Computed values

1. Ca3Al2As4 (Pnnm): r2SCAN meta-GGA volume per atom 24.1 Å³/atom
2. tetragonal Ga1 Rh2 Si1 Y1 (P4/nmm): r2SCAN meta-GGA volume per atom 16.9 Å³/atom
3. monoclinic Ac2 Li1 O6 Ru1 (P21/c): r2SCAN meta-GGA volume per atom 12.6 Å³/atom
4. riotintoite (Al(SO4)(OH)·3H2O): r²SCAN+rVV10 volume per atom 8.5 Å³/atom